Computed values

Task: estimate the BEEF-vdW result for Mn6SSe2Te3 (space group Pm) (remark: not the ground state; doubtful: it includes the strain energy of another functional's geometry).
Answer: E$_{form}$ -0.34 eV atom⁻¹

Q: What does PET-OMat-S (machine-learned potential) give for BaSc3Al8 (space group P3m1)?
A: The single-crystal elastic constant C44 is 49.73 GPa, the Hill-averaged Poisson ratio is 0.217, the longitudinal wave speed c$_L$ in a polycrystal is 6.115 km/s, the polycrystalline transverse sound velocity is 3.676 km/s and the Debye temperature derived from elastic moduli is 444.4 K.

Q: What does r²SCAN+D3(BJ)-ATM give for Hf$_2$Zr$_2$Se$_3$S$_2$Te$_3$ (space group Pm, monoclinic)?
A: The calculated electronic band gap is 0.00 eV.

Task: estimate the DFT-LDA result for NbVMo$_2$ (space group P4/mmm, tetragonal).
Answer: average volume per atom 14.9 Å^3/atom

Task: estimate the DFT-LDA result for 8H-silicon carbide ([1-100] axis strained uniaxially by +3%).
Answer: strain energy per atom 12.59 meV per atom and tension-positive uniaxial stress 13.81 GPa

Q: What does r2SCAN meta-GGA give for CoSnCl$_5$F (space group P1, triclinic)?
A: The average volume per atom is 21.5 Å^3/atom.

Q: What does PBE0 give for Na$_2$BiIO$_6$ (space group Fm-3m, cubic)?
A: The average volume per atom is 14.1 Å^3/atom.

Task: estimate the MACE-MPA-0 (machine-learned potential) result for Sc$_2$MnAgC (space group P4/mmm, tetragonal).
Answer: E$_{form}$ -0.34 eV atom⁻¹

Task: estimate the DFT (PBEsol) result for Ga$_3$BN$_2$P$_2$ (space group P-4m2, tetragonal).
Answer: E$_{form}$ -0.34 eV atom⁻¹

Task: estimate the PET-OMat-S (machine-learned potential) result for BeZn$_2$CdTe$_4$ (space group P-42m, tetragonal).
Answer: E$_{form}$ -0.42 eV atom⁻¹

Q: What does vdW-DF give for nickel tantalate (NiTa$_2$O$_6$) (space group C2/m, monoclinic)?
A: The calculated electronic band gap is 0.78 eV.

Task: estimate the DFT (PBEsol) result for CoNiGe$_2$ (space group Pmc2$_1$, orthorhombic).
Answer: average DOS within approximately ±0.2 eV of the Fermi level 0.350 states/eV per atom

Q: What does HISS give for MgHg$_3$SeTe$_3$ (space group R3m, rhombohedral) (+1.6% isotropic strain within the (0001) plane)?
A: The calculated electronic band gap is 0.52 eV.

Task: estimate the DFT (PBEsol) result for Hf$_3$Si (space group I4/mmm, tetragonal).
Answer: in-plane ρ$_0$ × λ (⊥ c) 12.02 10⁻¹⁶ Ω m² and out-of-plane (c-axis) ρλ product 17.06 10⁻¹⁶ Ω m²

Q: What does r2SCAN meta-GGA give for Zn4SSe3 (space group Pmmm)?
A: The lowest q = 0 optical phonon frequency ν$_{opt}$ (minus sign if imaginary) is -84.90 cm^-1.

Task: estimate the DFT (PBEsol) result for Be$_4$CdTe$_5$ (space group I-4m2, tetragonal) ([001] axis strained uniaxially by +1.6%).
Answer: strain energy per atom 1.267 meV per atom and tension-positive uniaxial stress 1.065 GPa

Q: What does DD-r²SCANH give for InAlMo$_2$O$_8$ (space group P-3m1, trigonal) (+1% isotropic strain within the (0001) plane)?
A: The calculated electronic band gap is 5.17 eV.

Task: estimate the SCAN+rVV10 result for CdHfN$_2$ (space group P3m1, trigonal).
Answer: average volume per atom 13.4 Å^3/atom

Q: What does r²SCAN+rVV10 give for Hf$_3$Ni$_2$IrCu$_3$Al$_3$ (space group Imm2, orthorhombic)?
A: The E$_{form}$ is -0.57 eV atom⁻¹.

Task: estimate the AM05 result for Nb$_3$Al$_5$ (space group Fmm2, orthorhombic).
Answer: E$_{form}$ -0.17 eV atom⁻¹

Task: estimate the r2SCAN meta-GGA result for Pb$_6$SiO$_8$ (space group F-43m, cubic).
Answer: average volume per atom 20.1 Å^3/atom

Q: What does r2SCAN meta-GGA give for InGa$_6$P$_7$ (space group R3m, rhombohedral) (+2% isotropic strain within the (0001) plane)?
A: The average volume per atom is 21.7 Å^3/atom.

Task: estimate the r²SCAN+SOC result for MgYAlSi2 (space group P3m1).
Answer: average DOS within approximately ±0.2 eV of the Fermi level 0.145 states/eV per atom

Task: estimate the SCAN0 result for CdZnI3Br (space group P1).
Answer: calculated electronic band gap 4.44 eV